{"formula": "Si(111) covered by 1 ML F (one per top Si atom)", "case": "etch step (*Si)2SiF2 + HF(g) → (*Si)SiF3 + *SiH (HF breaking the Si-Si back bond; once the site has reacted with 1 F2), surface area of 1.15 nm² per cell", "xc": "HSE06-D3(BJ)//r2SCAN+rVV10 with a ωB97M-V cluster correction", "remark": "not checked against measurements; an adsorbed atom starts beneath the surface", "adsorption energy E_ads prior to reaction, with negative values for exothermic adsorption [eV]": -0.16}